Simulation summary

[Sc(C2H4NO2)2(H2O)3]⁺(aq), capped octahedral, singlet, ligand bound by 2 amine N and 2 carboxyl O; ligand, in any protonation state: glycinate by B3LYP-D4/C-PCM with no outer waters → shortest bond length from Sc to the ligand's carboxyl O 2.086 Å, longest bond length from Sc to the ligand's carboxyl O 2.095 Å, shortest bond length from Sc to the ligand's amine N 2.314 Å, longest bond length from Sc to the ligand's amine N 2.320 Å, shortest bond length from Sc to water 2.232 Å, longest bond length from Sc to water 2.261 Å